Calculated properties

| Crystal | Symmetry | Case | Functional | Remark | Defect formation enthalpy ΔHf [eV] |
|---|---|---|---|---|---|
| Y5Ga2Sn | Fmmm | neutral Sn-on-Ga antisite, 32-atom cell, from the pure elements | r2SCAN | - | -0.25 |
| ordered ZnS0.75Te0.25 | #160 | Vac(S) (q = 0) defect (site 1 of 3), 32 atoms per supercell, pure elements as reference | HSE06 | doubtful: it includes the strain energy of another functional's geometry | 3.89 |
| Hf2TaSSe5 | - | Vac(Se) (q = 0) defect (site 1 of 5) in a sheet, 27 atoms per supercell, pure elements as reference | BEEF-vdW | doubtful: it includes the strain energy of another functional's geometry | 2.90 |
| CsGeBrI2 | #1 | Vac(Ge) (q = 0) defect, 30 atoms per supercell, pure elements as reference | HSE06 | doubtful: it includes the strain energy of another functional's geometry | 1.19 |